wurtzite-phase Al0.67Sc0.33N(0001) layer between two aluminum (111) contacts held at the same potential, 8 cation planes thick, ordered alloy with zigzag chains of the rarer cation, fcc Al strained to fit the film, abrupt single-domain model, with 1/3 H added for each outermost cation at its top interface, polarized toward the top interface; RPBE on r²SCAN+rVV10 geometries (remark: not checked against measurements; an electrode reconstructed; an electrode reconstructed in the reference capacitor; includes any change in the interface's reconstruction); energy change from the stoichiometric interface (relative to H2 at 0 K, uncorrected) 0.20 eV per H added